When Br loss from SiBr₃Cl* to give SiBr₂Cl* and Br* on the Si-terminated (10-11) facet of hexagonal-phase MoSi₂ is calculated with r2SCAN+rVV10//rev-vdW-DF2 (remark: the same calculation in rev-vdW-DF2 missed its lab check; the surface itself rearranges), the activation barrier relative to the adsorbed reactant is 0.70 eV and the ETS − E(gas-phase reactant) is 0.16 eV. We ran r2SCAN+rVV10 on a surface O atom (bonded to 3 Hf, and to Ti of the adsorbate; 1.5 Å below the adsorbate-free surface's top heavy atom) beside the adsorbed product of the step O-H* + Ti(OiPr)4 → O-Ti(OiPr)3* + iPrOH on hydroxylated monoclinic HfO2(-111), with 2.3 terminal OH, 2.3 bridging OH and 2.3 H2O per nm² (coverage 0.76 per nm²) (remark: the product may have lower forms) and found that its minimum O–Hf bond length is 2.19 Å, its max. O-Hf bond distance is 2.33 Å and its d(O–Ti_ads) is 2.09 Å. When the ligand transfer F* + SiHCl(CH3)2 → Cl* + SiHF(CH3)2, which hands Cl to the added Zn atom (originally bonded to 5 F) on ZnF₂(110) slab with one more ZnF₂ unit (1.65 nm² cell) is calculated with RPBE//r2SCAN+rVV10 (remark: r2SCAN+rVV10 missed its lab check on barriers; a more strongly bound state lies off this path; the product has a lower form), the overall energy barrier, desorption included (largest energy rise from any state to any later state) is 0.89 eV. We ran DD-RSH-CAM on As_{Bi} in rhombohedral bismuth triselenide (remark: this method missed its lab check) and found that its only stable charge state is 0.00 e. When polar orthorhombic (Pca21) HfO2 with Gd on 6.25% of the cation sites and compensating vacancies on 1.56% of the O sites ((001) film at -3% biaxial strain, one quasi-random Hf30Gd2O63 cell, uniform polarization reversal with the polar and spacer layers swapping roles) is calculated with r2SCAN+rVV10, the mean distance moved by the anions relative to the cations is 0.581 Å and the path-averaged dynamical charge of the anion is -2.05 e. When the aqueous cleavage of the Si-O bond of Si(OH)3-OC2H5 (a cluster model of deposited SiO2) by water (helped by H3PO4) (3 further explicit waters, etchant at 1 mol/L, an alternative to the lowest path found, associative path) is calculated with PBE0-D3(BJ)/SMD//B3LYP-D4 (remark: this method missed its lab check), the Gibbs free energy barrier at 25 °C (largest rise from the reactants or any preceding minimum) is 69.4 kJ/mol. We ran HSE06 on r2SCAN geometries on an In atom (bonded to 5 O at 2.02 to 2.20 Å) in amorphous InGaZnO₄ cooled from the melt at 3 K/ps (defect-free, quenched sample 6) (remark: such values missed their lab check, which had only other elements; a learned potential made the glass; the sign means little, as η is near 1) and found that its ¹¹⁵In C_Q is 90 MHz. When an O atom (bonded to 3 In and 1 Ga at 1.90 to 2.41 Å) in amorphous mixed oxide of indium, gallium and zinc in the atomic proportions 2:3:1 (defect-free, quenched sample 5) is calculated with r²SCAN (remark: such values missed their lab check; a learned potential made the glass), the ¹⁷O quadrupole coupling C_Q (eQV_zz/h) is -2.95 MHz and the EFG asymmetry parameter η is 0.87. We ran PBEsol at r2SCAN's lattice on the Be_{Si}–B_{Si} pair in 4H-carborundum (4H polytype, charge -1, C1 symmetry, local vibrational mode: the 2nd highest of 3, mostly of atoms other than the defect's B and Be, in a phonon gap) (remark: its lab check passed, but had no case like this) and found that its vibrational frequency in the harmonic approximation is 704 cm⁻¹. We ran ωB97X-D3(BJ) on gaseous V(NtBu)H3⁺ (doublet, rearranged, cation of: (tert-butylimido)trihydridovanadium) (remark: lacks the spin-orbit correction) and found that its Hirshfeld charge q(V) is 0.59 e and its Hirshfeld Nα − Nβ for the V atom is 1.00. When the reaction Rh(cod)(Cp)* → Rh(cyclo[CH2CH2CHCHCH2CHCHCH])(Cp)* + H* on Rh(211) precovered with 11.2 H per nm² (1.78 nm² cell, cod: 1,5-cyclooctadiene) is calculated with harmonic transition-state theory on RPBE//rev-vdW-DF2 (remark: the barrier may be too high, as the path starts above the reactants' lowest state; may be too fast, as any rise to the separated fragments isn't counted), the decadic logarithm of the reactive sticking coefficient at 300 °C in the absence of blocking by the layer is -21.8. We ran DLPNO-CCSD(T)/CBS//B3LYP-D4 plus ωB97M-V/SMD solvation on Si–Si bond cleavage in the silicon cluster model SiH₃-SiH₃ by HF in water (1 further explicit water, etchant at 1 mol/L, direct path with no adduct) (remark: this method missed its lab check) and found that its ΔG(separated reactants → reactant complex) at 25 °C is 27.6 kJ/mol and its G(product complex) − G(separated reactants) at 25 °C is -63.9 kJ/mol. We ran r²SCAN on platinum dialuminide (space group No. 225) (fluorite-type structure, under a constant hydrostatic pressure of 8 GPa, in tension along [111], other stresses relaxed, stress and strain counted from the hydrostatic state) (remark: past the first instability in r2SCAN) and found that its true tensile stress at 37.5% strain is 21.5 GPa. When the aqueous reaction HOOCCOOH + Ge(OH)3(OGe(OH)3) → Ge(OH)3(OC(O)(C(O)(OH))) + Ge(OH)4 (undissociated molecules at 1 mol/L in pure water, no explicit solvent) is calculated with DLPNO-CCSD(T)/CBS//B3LYP-D4 plus ωB97M-V/SMD solvation (remark: checked against only a few measurements), the free-energy change ΔG from reactants to products at 25 °C is 10.3 kJ/mol. We ran r2SCAN+rVV10 on rev-vdW-DF2 geometries on an ordered monolayer of the carboxylic acid C7H5F9O2 (R-COOH → RCOO* + ½ H2, R = 1H,1H,2H,2H-perfluorohexyl) on clean Pt(111) single-crystal surface (3.75 molecules per nm², 1 per cell) (remark: not checked against measurements) and found that its energy change per molecule on reaction of the gas with the uncoated surface (negative if energy is released) is -0.92 eV and its surface work function prior to functionalisation is 5.82 eV. We ran HSE06 on v_{Se} in zinc(II) selenide (in its lowest form at each charge) (remark: not checked against measurements) and found that its principal value of the isotropic elastic dipole tensor, P, for q = +2 and EF = E_VBM (positive = expansive) is 9.6 eV.